DFT results

Formula, Space group, Case, Functional, Maximum displacement of a host atom from its unrelaxed position [Å]
altaite (lead monotelluride), -, "Te_i^{0} center, 32 atoms per supercell", GGA-PBEsol, 1.341
VNbO4, P-421m, "neutral N interstitial, 24-atom cell", GGA-PBEsol, 1.043
KAu4Sn2, "I4/mcm, tetragonal", "K_i^{0} center, 28 atoms per supercell", GGA-PBE, 0.695
AgGaSbCl, "R3m, rhombohedral", "Ag_i^{0} center, 28 atoms per supercell", GGA-PBE, 2.017
ordered Hf0.5Ti0.5N, "P4/mmm, tetragonal", "N_i^{0} center, 32 atoms per supercell", GGA-PBEsol, 0.672
Ag3O4, P21/c, "neutral O interstitial, 28-atom cell", GGA-PBEsol, 0.894
2H-niobium(IV) sulfide, -, "B_i^{0} center, 24 atoms per supercell", rev-vdW-DF2, 1.055
CaF2-type cobalt disilicide, -, "N_i^{0} center, 24 atoms per supercell", GGA-PBEsol, 0.338
rock-salt tin monotelluride, -, "F_i^{0} center, 32 atoms per supercell", GGA-PBEsol, 0.237
rock-salt CsBr, Fm-3m, "neutral O interstitial, 32-atom cell", GGA-PBEsol, 0.451
MgZn2O3, "P63mc, hexagonal", "O_i^{0} center, 36 atoms per supercell", GGA-PBE, 0.794
ordered W0.5Mo0.5S2, "P-3m1, trigonal", "S_i^{0} center, 48 atoms per supercell", PBE+D3(BJ), 2.397
HfZrGe2O8, "C2, monoclinic", "v_O^{0} center (site 2 of 2), 24 atoms per supercell", r2SCAN meta-GGA, 0.340
BaCuB2O5, C2, "neutral O interstitial, 27-atom cell", GGA-PBE, 0.559
2H epsilon-gallium monoselenide, -, "F_i^{0} center, 32 atoms per supercell", PBE+D3(BJ), 0.043
ordered GaAs0.75Sb0.25, "Amm2, orthorhombic", "H_i^{0} center, 32 atoms per supercell", GGA-PBEsol, 0.482
Ge3C, "P63mc, hexagonal", "v_Ge^{0} center (next to 1 C), 32 atoms per supercell", r2SCAN meta-GGA, 0.478
ScPb2NbO6, "Amm2, orthorhombic", "Nb_i^{0} center, 30 atoms per supercell", DFT-LDA, 0.643
HfTiZr2Si4O16, "C2, monoclinic", "v_O^{0} center (site 3 of 8), 24 atoms per supercell", GGA-PBE, 0.219
ordered Ga0.5Al0.5As, "P3m1, trigonal", "Al_i^{0} center, (0001)-oriented, in-plane biaxial strain of -0.8%, supercell size 36 atoms", GGA-PBEsol, 2.521
Na2ThF6, "P-62m, hexagonal", "O_i^{0} center, 27 atoms per supercell", r2SCAN meta-GGA, 0.939
Ga2AlBSb4, "R3m, rhombohedral", "Sb_i^{0} center, 32 atoms per supercell", GGA-PBEsol, 1.107
Li2SiO3 (dilithium metasilicate), "Cmc21, orthorhombic", "O_i^{0} center, 48 atoms per supercell", r2SCAN meta-GGA, 0.715
InGaAl2O6, R3, "neutral H interstitial, 40-atom cell", GGA-PBE, 0.298